DFT results

amorphous InGaZnO4 (cooled at 270 K/ps), O atom (of a hydroxyl; neighbours In at 2.18 Å (which has 6 O), In at 2.23 Å (6 O); H at 0.992 Å; 0.99 Å from the defect) at interstitial H (charge -1; as a hydroxyl; nearest metals Zn at 2.6 Å, In at 2.6 Å, In at 2.7 Å, Ga at 3.0 Å and In at 3.4 Å) by r2SCAN (remark: not checked against measurements; a learned potential made the glass; metals trap two of the electrons, and in HSE06 such forms are almost never as stable as charge +1; without the cell's charged background, about 0.2 eV higher per unit of positive charge; with the core hole its sign may differ) -> initial-state O 1s core-level binding energy shift relative to the O average in the defect-free film -0.18 eV, O 1s BE shift (initial state only, same atom, defective minus pristine) 0.10 eV